Simulation summary

When the reaction O-H* + NbF5 → O-NbF4* + HF (first ligand exchange) on α-cristobalite SiO2(101) with a single-silanol density of 4.9 nm⁻² (cell area 1.63 nm²) is calculated with r²SCAN+rVV10 (remark: so low a frequency is only rough), the lower bound on the imaginary frequency of the transition state is 132 cm^-1.
We ran r²SCAN+rVV10 on the reaction SiH2Br2(g) → SiH2Br* + Br* (dissociative adsorption) at the two atoms of one dimer (bare Si and bare Si) on otherwise hydrogen-terminated Si(001)-2×1 surface (cell area 2.36 nm²) (remark: so low a frequency is only rough) and found that its lower bound on the imaginary frequency of the transition state is 47 cm^-1.